r²SCAN+rVV10 shifted to the HSE06 gap run on trigonal KLaPuCl₆ (P-31c) finished: long-wavelength index of refraction = 1.89, ion-clamped dielectric constant = 3.58, RI at 589 nm = 2.21, long-wavelength birefringence = 0.257, birefringence Δn at 589 nm = 0.727, direct absorption onset at α = 1 μm⁻¹ = 1.61 eV
r2SCAN meta-GGA run on Nb3CrRu2 (Cmmm) finished: Im ε_inter at ħω = 3 eV = 25, Im ε_inter at ħω = 5 eV = 19
r2SCAN meta-GGA run on hexagonal La₃Al₄Sn₂ (P-62m) finished: occupation n_5d per La atom = 2.3, lanthanum 5d band centre (filled states only, Fermi level at zero) = -2.30 eV, occupation n_4f per La atom = 0.2, lanthanum 4f band centre (filled states only, Fermi level at zero) = -1.60 eV, occupation n_3p per Al atom = 2.0, aluminum 3p band centre (filled states only, Fermi level at zero) = -3.18 eV
r²SCAN+rVV10 shifted to the HSE06 gap run on trigonal Gd₂SnI₂ (P-3m1) finished: calculated offset of the absorption onset above the band gap = 0.49 eV, direct absorption onset at α = 10 μm⁻¹ = 0.78 eV, direct contribution to the absorption coefficient at 589 nm = 22 per μm, ideal solar conversion efficiency of a 0.5 micron thick PV cell without phonon-assisted absorption = 1.7 %
r2SCAN meta-GGA run on tetragonal U₂Pt₂In (P4/mbm) finished: principal EFG component Vzz at the In site = 3.10 ×10²¹ V/m², asymmetry parameter η of the In EFG tensor = 0.71, In quadrupolar coupling constant CQ (absolute value) = 57.8 MHz, frequency of the uppermost In NQR line = 9.23 MHz
r2SCAN meta-GGA run on monoclinic Y₂Hf₄Al₃C₃ (C2/c) finished: principal EFG component Vzz at the Y site = 5.00 ×10²¹ V/m², asymmetry parameter η of the Y EFG tensor = 0.19
r2SCAN meta-GGA run on rhombohedral Cs₂CrTe₃O₁₂ (R-3m) finished: average partial charge on cesium by Bader partitioning = 0.91 e, average partial charge on chromium by Bader partitioning = 2.15 e, average partial charge on tellurium by Bader partitioning = 3.48 e, average partial charge on oxygen by Bader partitioning = -1.20 e
r²SCAN shifted to the HSE06 gap run on trigonal Li₃PrP₂ (P-3m1) (remark: 4f levels left out) finished: calculated offset of the absorption onset above the band gap = 0.71 eV, direct absorption onset at α = 10 μm⁻¹ = 1.60 eV, direct contribution to the absorption coefficient at 589 nm = 26 per μm, ideal solar conversion efficiency of a 0.5 micron thick PV cell without phonon-assisted absorption = 11.3 %
HSE06 hybrid DFT run on rhombohedral Y₃Ag₄AsS₈ (R-3m) finished: calculated band gap = 1.21 eV
r²SCAN+SOC run on tetragonal FrRbH₂ (P4/mmm) finished: r2SCAN band gap with spin-orbit coupling = 2.16 eV
r2SCAN meta-GGA run on monoclinic Ca₂NpVO₆ (P2₁/c) finished: m*h,a = 1.4 m₀, hole effective mass along b = 2.9 m₀
r2SCAN meta-GGA run on monoclinic Sr₂PdSnO₆ (P2₁/c) finished: E_f = -2.02 eV atom⁻¹